Task: estimate the Boltzmann equation in the hybrid HSE06 result for tetragonal ZnB2O4 [I-4] (temperature: 300, grain: 20).
Answer: mean phonon thermal conductivity at 300 K from Boltzmann transport with the HSE06 hybrid functional 29.29 W m⁻¹ K⁻¹, κL along the lowest-κ direction at 300 K (HSE06, BTE) 29.09 W m⁻¹ K⁻¹, HSE06 Boltzmann-transport lattice thermal conductivity anisotropy (highest/lowest direction) at 300 K 1.02, phonon ⟨Γ/ω⟩ at 300 K (HSE06, BTE) 0.96 %, ratio of coherences' conductivity κC to total lattice thermal conductivity at 300 K (Boltzmann equation, HSE06) 0.75 % and directionally averaged HSE06 κL at 300 K with 20 nm grains 7.4 W m⁻¹ K⁻¹

Q: What does Boltzmann equation in the hybrid HSE06 give for chalcopyrite BeSiAs2 [I-42d] (temperature: 300)?
A: The mean phonon thermal conductivity at 300 K from Boltzmann transport with the HSE06 hybrid functional is 138.20 W m⁻¹ K⁻¹, the κL along the lowest-κ direction at 300 K (HSE06, BTE) is 137.21 W m⁻¹ K⁻¹, the HSE06 Boltzmann-transport lattice thermal conductivity anisotropy (highest/lowest direction) at 300 K is 1.02, the phonon ⟨Γ/ω⟩ at 300 K (HSE06, BTE) is 0.19 % and the ratio of coherences' conductivity κC to total lattice thermal conductivity at 300 K (Boltzmann equation, HSE06) is 0.35 %.

Task: estimate the Boltzmann equation in the hybrid HSE06 result for rhombohedral rhodium iridium sulfide (RhIr3S6) [R3] (temperature: 300).
Answer: mean phonon thermal conductivity at 300 K from Boltzmann transport with the HSE06 hybrid functional 34.21 W m⁻¹ K⁻¹, κL along the lowest-κ direction at 300 K (HSE06, BTE) 33.46 W m⁻¹ K⁻¹, HSE06 Boltzmann-transport lattice thermal conductivity anisotropy (highest/lowest direction) at 300 K 1.07, phonon ⟨Γ/ω⟩ at 300 K (HSE06, BTE) 0.25 % and ratio of coherences' conductivity κC to total lattice thermal conductivity at 300 K (Boltzmann equation, HSE06) 0.20 %

Task: estimate the Boltzmann equation in the hybrid HSE06 result for rhombohedral magnesium tantalum vanadium oxide (Mg2TaVO6) [R3] (temperature: 300, grain: 50) (remark: without scattering by spins).
Answer: mean phonon thermal conductivity at 300 K from Boltzmann transport with the HSE06 hybrid functional 4.05 W m⁻¹ K⁻¹, κL along the lowest-κ direction at 300 K (HSE06, BTE) 3.80 W m⁻¹ K⁻¹, HSE06 Boltzmann-transport lattice thermal conductivity anisotropy (highest/lowest direction) at 300 K 1.10 and directionally averaged HSE06 κL at 300 K with 50 nm grains 2.5 W m⁻¹ K⁻¹

Q: What does Boltzmann equation in the hybrid HSE06 give for orthorhombic ordered Ge0.75Si0.25O2 [Cmmm] (temperature: 300)?
A: The mean phonon thermal conductivity at 300 K from Boltzmann transport with the HSE06 hybrid functional is 39.74 W m⁻¹ K⁻¹, the κL along the lowest-κ direction at 300 K (HSE06, BTE) is 33.89 W m⁻¹ K⁻¹, the HSE06 Boltzmann-transport lattice thermal conductivity anisotropy (highest/lowest direction) at 300 K is 1.42, the phonon ⟨Γ/ω⟩ at 300 K (HSE06, BTE) is 0.79 % and the ratio of coherences' conductivity κC to total lattice thermal conductivity at 300 K (Boltzmann equation, HSE06) is 1.28 %.

Q: What does Boltzmann equation in the hybrid HSE06 give for GdAlO3 perovskite [Pnma] (temperature: 300) (remark: without scattering by spins)?
A: The mean phonon thermal conductivity at 300 K from Boltzmann transport with the HSE06 hybrid functional is 10.10 W m⁻¹ K⁻¹, the κL along the lowest-κ direction at 300 K (HSE06, BTE) is 8.76 W m⁻¹ K⁻¹ and the HSE06 Boltzmann-transport lattice thermal conductivity anisotropy (highest/lowest direction) at 300 K is 1.24.

Experimentally, ZrSiO4 (I41/amd) has a thermal conductivity of 5.02 W/(m K) (zircon, ceramic, 298 K).
Task: estimate the Boltzmann equation in the hybrid HSE06 result for zircon-type ZrSiO4 (temperature: 300).
Answer: mean phonon thermal conductivity at 300 K from Boltzmann transport with the HSE06 hybrid functional 20.87 W m⁻¹ K⁻¹, κL along the lowest-κ direction at 300 K (HSE06, BTE) 19.42 W m⁻¹ K⁻¹, HSE06 Boltzmann-transport lattice thermal conductivity anisotropy (highest/lowest direction) at 300 K 1.22, phonon ⟨Γ/ω⟩ at 300 K (HSE06, BTE) 0.90 % and ratio of coherences' conductivity κC to total lattice thermal conductivity at 300 K (Boltzmann equation, HSE06) 2.00 %

In the lab, Al2ZnO4 (Fd-3m) shows a thermal conductivity of 27.3 W/(m K) (ceramic, 97.0% dense, xenon flash).
Task: estimate the Boltzmann equation in the hybrid HSE06 result for Al2ZnO4 spinel [Fd-3m] (temperature: 300).
Answer: mean phonon thermal conductivity at 300 K from Boltzmann transport with the HSE06 hybrid functional 29.38 W m⁻¹ K⁻¹, HSE06 lattice thermal conductivity along the least conductive direction at 300 K 29.4 W m⁻¹ K⁻¹, HSE06 Boltzmann-transport lattice thermal conductivity anisotropy (highest/lowest direction) at 300 K 1.00, phonon ⟨Γ/ω⟩ at 300 K (HSE06, BTE) 0.82 % and ratio of coherences' conductivity κC to total lattice thermal conductivity at 300 K (Boltzmann equation, HSE06) 3.37 %

Task: estimate the Boltzmann equation in the hybrid HSE06 result for orthorhombic zirconium tin oxide (ZrSn2O6) [Cmmm] (temperature: 300).
Answer: mean phonon thermal conductivity at 300 K from Boltzmann transport with the HSE06 hybrid functional 28.27 W m⁻¹ K⁻¹, κL along the lowest-κ direction at 300 K (HSE06, BTE) 22.83 W m⁻¹ K⁻¹, HSE06 Boltzmann-transport lattice thermal conductivity anisotropy (highest/lowest direction) at 300 K 1.71 and phonon ⟨Γ/ω⟩ at 300 K (HSE06, BTE) 1.10 %

In the lab, Ta2O5 (phase not stated) shows a thermal conductivity of 0.2 W/(m K) (thin film coating, photothermal displacement).
Task: estimate the Boltzmann equation in the hybrid HSE06 result for Ta2O5 [Pmmn] (temperature: 300).
Answer: mean phonon thermal conductivity at 300 K from Boltzmann transport with the HSE06 hybrid functional 11.73 W m⁻¹ K⁻¹, κL along the lowest-κ direction at 300 K (HSE06, BTE) 5.66 W m⁻¹ K⁻¹, HSE06 Boltzmann-transport lattice thermal conductivity anisotropy (highest/lowest direction) at 300 K 3.31, phonon ⟨Γ/ω⟩ at 300 K (HSE06, BTE) 2.41 % and ratio of coherences' conductivity κC to total lattice thermal conductivity at 300 K (Boltzmann equation, HSE06) 4.11 %

Task: estimate the Boltzmann equation in the hybrid HSE06 result for monoclinic platinum gallium oxide (Pt2Ga2O7) [C2/m] (temperature: 300).
Answer: mean phonon thermal conductivity at 300 K from Boltzmann transport with the HSE06 hybrid functional 17.53 W m⁻¹ K⁻¹, HSE06 lattice thermal conductivity along the least conductive direction at 300 K 6.32 W m⁻¹ K⁻¹, maximum-to-minimum directional phonon thermal conductivity ratio at 300 K from HSE06 5.9, mode-averaged phonon linewidth normalized by frequency at 300 K with the HSE06 hybrid functional 1.0 % and ratio of coherences' conductivity κC to total lattice thermal conductivity at 300 K (Boltzmann equation, HSE06) 1.40 %

Task: estimate the Boltzmann equation in the hybrid HSE06 result for monoclinic cobalt gallium oxide (CoGaO3) [C2/m] (temperature: 300).
Answer: mean phonon thermal conductivity at 300 K from Boltzmann transport with the HSE06 hybrid functional 49.73 W m⁻¹ K⁻¹, HSE06 lattice thermal conductivity along the least conductive direction at 300 K 28.6 W m⁻¹ K⁻¹, HSE06 Boltzmann-transport lattice thermal conductivity anisotropy (highest/lowest direction) at 300 K 2.75, phonon ⟨Γ/ω⟩ at 300 K (HSE06, BTE) 0.49 % and ratio of coherences' conductivity κC to total lattice thermal conductivity at 300 K (Boltzmann equation, HSE06) 0.32 %

Q: What does Boltzmann equation in the hybrid HSE06 give for tetragonal zinc platinum oxide (ZnPtO2) [P-4m2] (temperature: 300)?
A: The mean phonon thermal conductivity at 300 K from Boltzmann transport with the HSE06 hybrid functional is 41.05 W m⁻¹ K⁻¹, the κL along the lowest-κ direction at 300 K (HSE06, BTE) is 22.03 W m⁻¹ K⁻¹, the HSE06 Boltzmann-transport lattice thermal conductivity anisotropy (highest/lowest direction) at 300 K is 2.29, the phonon ⟨Γ/ω⟩ at 300 K (HSE06, BTE) is 0.50 % and the ratio of coherences' conductivity κC to total lattice thermal conductivity at 300 K (Boltzmann equation, HSE06) is 0.22 %.

Q: What does Boltzmann equation in the hybrid HSE06 give for hexagonal BaGaBO3F2 [P6_3/m] (temperature: 300)?
A: The mean phonon thermal conductivity at 300 K from Boltzmann transport with the HSE06 hybrid functional is 1.61 W m⁻¹ K⁻¹, the HSE06 lattice thermal conductivity along the least conductive direction at 300 K is 1.50 W m⁻¹ K⁻¹, the maximum-to-minimum directional phonon thermal conductivity ratio at 300 K from HSE06 is 1.1, the mode-averaged phonon linewidth normalized by frequency at 300 K with the HSE06 hybrid functional is 3.6 % and the ratio of coherences' conductivity κC to total lattice thermal conductivity at 300 K (Boltzmann equation, HSE06) is 15.00 %.

Experimentally, SiC (4H, P63mc) has a thermal conductivity of 4.9 W/(cm K) (298 K, high purity).
Task: estimate the Boltzmann equation in the hybrid HSE06 result for 2H-SiC (temperature: 300).
Answer: mean phonon thermal conductivity at 300 K from Boltzmann transport with the HSE06 hybrid functional 530.17 W m⁻¹ K⁻¹, κL along the lowest-κ direction at 300 K (HSE06, BTE) 481.89 W m⁻¹ K⁻¹, HSE06 Boltzmann-transport lattice thermal conductivity anisotropy (highest/lowest direction) at 300 K 1.15, phonon ⟨Γ/ω⟩ at 300 K (HSE06, BTE) 0.13 % and ratio of coherences' conductivity κC to total lattice thermal conductivity at 300 K (Boltzmann equation, HSE06) 0.01 %

Task: estimate the Boltzmann equation in the hybrid HSE06 result for monoclinic Cu3In2CmO6 [C2/m] (temperature: 300, grain: 50) (remark: without scattering by spins).
Answer: mean phonon thermal conductivity at 300 K from Boltzmann transport with the HSE06 hybrid functional 7.53 W m⁻¹ K⁻¹, κL along the lowest-κ direction at 300 K (HSE06, BTE) 6.35 W m⁻¹ K⁻¹, HSE06 Boltzmann-transport lattice thermal conductivity anisotropy (highest/lowest direction) at 300 K 1.45 and directionally averaged HSE06 κL at 300 K with 50 nm grains 3.8 W m⁻¹ K⁻¹